DFT results

[DFT (r2SCAN)] Mo Σ9(221) grain boundary (structure 2): boundary energy γ = 2.316 J m⁻², grain boundary expansion = 0.255 Å, specific resistance = 0.935 fΩ m²
[PET-MAD (a learned potential, grain ang: 20, relaxed ang: 12)] (21-30)-plane grain boundary in elemental Ru: boundary energy γ = 1.493 J m⁻², grain boundary expansion = 0.226 Å
[DFT (r2SCAN)] Cu Σ5(210) STGB: boundary energy γ = 1.008 J m⁻², grain boundary expansion = 0.339 Å, specific resistance = 0.141 fΩ m²